Simulation summary

At the PBE level, trigonal Ti$_2$HfPb$_3$O$_9$ (space group P$\bar{3}$m1, trigonal) shows a volume of 13.2 Å³/atom.
At the PBEsol level, orthorhombic NbTiO$_4$ (space group Cmmm, orthorhombic) (+3% shear strain between [001] and [010]) shows a mean distance to the nearest neighbour of 1.983 Å, a shortest distance from Ti to its first shell of neighbours of 1.971 Å and a longest distance from Ti to its first shell of neighbours of 1.990 Å.